Calculated properties

| Compound | Space group | Case | Theory | Result |
|---|---|---|---|---|
| Zr2SnWS6Se2 | Cm | - | r2SCAN+rVV10 | density ρ 5.071 g cm⁻³; mean NN distance 2.493 Å; lattice parameter a 11.80 Å; length of lattice vector b 7.386 Å; c 8.539 Å; lattice parameter β (conventional cell) 132.7 ° |
| Mg3Cd3S4Te2 | P3m1 | - | GW (G₀W₀@r2SCAN) | calculated largest gap near EF 0.975 eV; calculated occupied-unoccupied gap 0.975 eV |
| NaPSe3 | P-1 | - | SG4 | calculated bandgap 1.21 eV |
| SiAsS | P-1 | isolated sheet, N = 2 layers | HSE03 | CBM depth below vacuum 3.72 eV |
| Mo2RuTe4 | P-1 | (010)-oriented surface, 13.9 Å thick layer | r2SCAN | CBM depth below vacuum 4.45 eV |
| SnTeS4 | - | isolated sheet | LDA | CBM depth below vacuum 5.43 eV |
| Ta8Pd | I4/mmm | - | r2SCAN | calculated bandgap 0.00 eV |
| NaAsS2 | Cc | neutral sodium vacancy, pure-element reservoirs, 32-atom supercell | r2SCAN | energy of formation 3.81 eV |